r2SCAN+rVV10 gives the antipolar Pbca phase of HfO2 with Mg substituted on 3.12% of the cation sites and 1.56% of the O sites vacant for charge compensation (polar-phase (111) in-plane lattice, ε_∥ = +1%, this phase in its lowest-energy epitaxial orientation, single quasirandom Hf31MgO63 supercell) (remark: not checked against measurements) a shortest edge length of the pseudo-cubic unit cell of 5.024 Å, an intermediate pseudocubic lattice constant of 5.073 Å and a length of the longest pseudocubic cell edge of 5.246 Å.
PBEsol gives Ge:ZrO2, monoclinic P21/c, with Ge on 3.12% of cation sites and uncompensated V_O on 3.12% of O sites (zero stress, one Zr31GeO62 special quasirandom structure (SQS)) (remark: not checked against measurements) a shortest edge length of the pseudo-cubic unit cell of 5.124 Å, an intermediate pseudocubic lattice constant of 5.206 Å and a length of the longest pseudocubic cell edge of 5.303 Å.
HSE06 gives Lu-doped tetragonal (P42/nmc) HfO2 with Lu on 6.25% of cation sites and compensating vacancies on 1.56% of O sites (zero stress, one Hf30Lu2O63 special quasirandom structure (SQS)) (remark: not checked against measurements) a shortest edge length of the pseudo-cubic unit cell of 5.072 Å, an intermediate pseudocubic lattice constant of 5.077 Å and a length of the longest pseudocubic cell edge of 5.162 Å.
PBEsol predicts that Ba-doped tetragonal (P42/nmc) HfO2 with Ba on 3.12% of cation sites and compensating vacancies on 1.56% of O sites (polar-phase (111) in-plane lattice, ε_∥ = -2%, this phase in its lowest-energy epitaxial orientation, single quasirandom Hf31BaO63 supercell) (remark: not checked against measurements; the tetragonal cell is distorted, and is tetragonal only on average) has a shortest edge length of the pseudo-cubic unit cell of 5.076 Å, an intermediate pseudocubic lattice constant of 5.089 Å and a length of the longest pseudocubic cell edge of 5.121 Å.
r2SCAN+rVV10 predicts that Y-doped tetragonal (P42/nmc) ZrO2 with Y on 6.25% of cation sites and compensating vacancies on 1.56% of O sites (polar-phase (001) in-plane lattice, ε_∥ = 0%, this phase in its lowest-energy epitaxial orientation, single quasirandom Zr30Y2O63 supercell) (remark: not checked against measurements) has a shortest edge length of the pseudo-cubic unit cell of 5.076 Å, an intermediate pseudocubic lattice constant of 5.093 Å and a length of the longest pseudocubic cell edge of 5.281 Å.
r2SCAN+rVV10 gives the antipolar Pbca phase of HfO2 with Ba substituted on 3.12% of the cation sites and 1.56% of the O sites vacant for charge compensation (zero stress, one Hf31BaO63 special quasirandom structure (SQS)) (remark: not checked against measurements) a shortest edge length of the pseudo-cubic unit cell of 4.995 Å, an intermediate pseudocubic lattice constant of 5.081 Å and a length of the longest pseudocubic cell edge of 5.245 Å.
r2SCAN gives the tetragonal polymorph of ZrO2 (P42/nmc) with 6.25% of its cation sites taken by La and 6.25% by Ta (polar-phase (001) in-plane lattice, ε_∥ = 0%, this phase in its lowest-energy epitaxial orientation, single quasirandom Zr28La2Ta2O64 supercell) (remark: not checked against measurements) a shortest edge length of the pseudo-cubic unit cell of 5.108 Å, an intermediate pseudocubic lattice constant of 5.131 Å and a length of the longest pseudocubic cell edge of 5.309 Å.
r2SCAN predicts that oxygen-deficient antipolar Pbca HfO2 with cation fractions of 12.5% Y and 6.25% Si compensated by vacancies at 3.12% of the oxygen positions (zero stress, one Hf26Y4Si2O62 special quasirandom structure (SQS)) (remark: not checked against measurements) has a shortest edge length of the pseudo-cubic unit cell of 5.041 Å, an intermediate pseudocubic lattice constant of 5.073 Å and a length of the longest pseudocubic cell edge of 5.270 Å.
r2SCAN+rVV10 predicts that the tetragonal polymorph of ZrO2 (P42/nmc) with 9.38% of its cation sites taken by Al and 9.38% by V (zero stress, one Zr26Al3V3O64 special quasirandom structure (SQS)) (remark: not checked against measurements; the tetragonal cell is distorted, and is tetragonal only on average) has a shortest edge length of the pseudo-cubic unit cell of 5.020 Å, an intermediate pseudocubic lattice constant of 5.024 Å and a length of the longest pseudocubic cell edge of 5.255 Å.
LDA gives polar orthorhombic (Pca21) ZrO2 with Al on 6.25% of the cation sites and compensating vacancies on 1.56% of the O sites (polar-phase (111) in-plane lattice, ε_∥ = 0%, this phase in its lowest-energy epitaxial orientation, single quasirandom Zr30Al2O63 supercell) (remark: not checked against measurements) a shortest edge length of the pseudo-cubic unit cell of 5.004 Å, an intermediate pseudocubic lattice constant of 5.006 Å and a length of the longest pseudocubic cell edge of 5.191 Å.
r2SCAN+rVV10 gives monoclinic ZrO2 (P21/c) alloyed with Lu and Ta at 6.25% and 6.25% of the metal sites, respectively (zero stress, one Zr28Lu2Ta2O64 special quasirandom structure (SQS)) (remark: not checked against measurements) a shortest edge length of the pseudo-cubic unit cell of 5.126 Å, an intermediate pseudocubic lattice constant of 5.231 Å and a length of the longest pseudocubic cell edge of 5.285 Å.
LDA gives Ga-doped tetragonal (P42/nmc) Hf0.5Zr0.5O2 with Ga on 12.5% of cation sites and compensating vacancies on 3.12% of O sites (polar-phase (001) in-plane lattice, ε_∥ = 0%, this phase in its lowest-energy epitaxial orientation, single quasirandom Hf14Zr14Ga4O62 supercell) (remark: not checked against measurements; the tetragonal cell is distorted, and is tetragonal only on average) a shortest edge length of the pseudo-cubic unit cell of 4.975 Å, an intermediate pseudocubic lattice constant of 5.005 Å and a length of the longest pseudocubic cell edge of 5.192 Å.
r2SCAN+rVV10 gives tetragonal (P42/nmc) Hf0.5Zr0.5O2 doped with 6.25 at.% Sn (cation basis) (zero stress, one Hf15Zr15Sn2O64 special quasirandom structure (SQS)) (remark: not checked against measurements) a shortest edge length of the pseudo-cubic unit cell of 5.067 Å, an intermediate pseudocubic lattice constant of 5.067 Å and a length of the longest pseudocubic cell edge of 5.209 Å.
r2SCAN gives tetragonal (P42/nmc) Hf0.75Zr0.25O2 with uncompensated O vacancies on 1.56% of the O sites (zero stress, one Hf24Zr8O63 special quasirandom structure (SQS)) (remark: not checked against measurements) a shortest edge length of the pseudo-cubic unit cell of 5.064 Å, an intermediate pseudocubic lattice constant of 5.064 Å and a length of the longest pseudocubic cell edge of 5.203 Å.
r2SCAN+rVV10 gives monoclinic (P21/c) ZrO2 (clamped to the polar phase's (111) plane at +1% biaxial strain, in its own lowest orientation) (remark: not checked against measurements) a shortest edge length of the pseudo-cubic unit cell of 4.953 Å, an intermediate pseudocubic lattice constant of 5.102 Å and a length of the longest pseudocubic cell edge of 5.319 Å.
r2SCAN+rVV10 gives Sm-doped monoclinic HfO2 (P21/c) with Sm on 12.5% of cation sites and charge-compensating vacancies on 3.12% of O sites (zero stress, one Hf28Sm4O62 special quasirandom structure (SQS)) (remark: not checked against measurements) a shortest edge length of the pseudo-cubic unit cell of 5.154 Å, an intermediate pseudocubic lattice constant of 5.217 Å and a length of the longest pseudocubic cell edge of 5.307 Å.
PBEsol gives nonpolar orthorhombic Pbcn HfO2 co-doped with 6.25 cat.% La and 6.25 cat.% Sc and charge-compensated by vacancies on 3.12% of the oxygen sites (zero stress, one Hf28La2Sc2O62 special quasirandom structure (SQS)) (remark: not checked against measurements) a shortest edge length of the pseudo-cubic unit cell of 4.951 Å, an intermediate pseudocubic lattice constant of 5.214 Å and a length of the longest pseudocubic cell edge of 5.662 Å.
r2SCAN+rVV10 gives polar orthorhombic (Pca21) ZrO2 with Sr on 3.12% of the cation sites and compensating vacancies on 1.56% of the O sites (polar-phase (001) in-plane lattice, ε_∥ = -3%, this phase in its lowest-energy epitaxial orientation, single quasirandom Zr31SrO63 supercell) (remark: not checked against measurements) a shortest edge length of the pseudo-cubic unit cell of 4.914 Å, an intermediate pseudocubic lattice constant of 5.123 Å and a length of the longest pseudocubic cell edge of 5.340 Å.
PBEsol predicts that tetragonal (P42/nmc) ZrO2 with Si on 12.5% of the cation sites, with the dopants filling adjacent cation planes in turn, normal to the polar phase's a axis (stress-free, Zr28Si4O64 cell) (remark: not checked against measurements; the tetragonal cell is distorted, and is tetragonal only on average) has a shortest edge length of the pseudo-cubic unit cell of 5.072 Å, an intermediate pseudocubic lattice constant of 5.089 Å and a length of the longest pseudocubic cell edge of 5.139 Å.
r2SCAN predicts that Ca-doped tetragonal (P42/nmc) HfO2 with Ca on 3.12% of cation sites and compensating vacancies on 1.56% of O sites (polar-phase (001) in-plane lattice, ε_∥ = -2%, this phase in its lowest-energy epitaxial orientation, single quasirandom Hf31CaO63 supercell) (remark: not checked against measurements) has a shortest edge length of the pseudo-cubic unit cell of 4.933 Å, an intermediate pseudocubic lattice constant of 5.115 Å and a length of the longest pseudocubic cell edge of 5.146 Å.
HSE06 predicts that Mo-doped m-HfO2 (space group P21/c), 12.5% Mo and 6.25% charge-compensating vacancies on the cation sites (zero stress, one Hf26Mo4O64 special quasirandom structure (SQS)) (remark: not checked against measurements) has a shortest edge length of the pseudo-cubic unit cell of 5.093 Å, an intermediate pseudocubic lattice constant of 5.145 Å and a length of the longest pseudocubic cell edge of 5.344 Å.
PBEsol predicts that Dy-doped monoclinic Hf0.5Zr0.5O2 (P21/c) with Dy on 6.25% of cation sites and charge-compensating vacancies on 1.56% of O sites (zero stress, one Hf15Zr15Dy2O63 special quasirandom structure (SQS)) (remark: not checked against measurements) has a shortest edge length of the pseudo-cubic unit cell of 5.148 Å, an intermediate pseudocubic lattice constant of 5.201 Å and a length of the longest pseudocubic cell edge of 5.310 Å.
r2SCAN gives monoclinic (P21/c) ZrO2 with Y on 12.5% of the cation sites, Ce on 6.25% of the cation sites and compensating vacancies on 3.12% of the O sites (stress-free, one quasi-random Zr26Y4Ce2O62 cell) a shortest edge length of the pseudo-cubic unit cell of 5.234 Å, an intermediate pseudocubic lattice constant of 5.241 Å and a length of the longest pseudocubic cell edge of 5.398 Å.
LDA gives the tetragonal polymorph of ZrO2 (P42/nmc) with 3.12% of its cation sites taken by Sr and 6.25% by Ta (zero stress, one Zr29Ta2SrO64 special quasirandom structure (SQS)) (remark: not checked against measurements) a shortest edge length of the pseudo-cubic unit cell of 5.048 Å, an intermediate pseudocubic lattice constant of 5.049 Å and a length of the longest pseudocubic cell edge of 5.112 Å.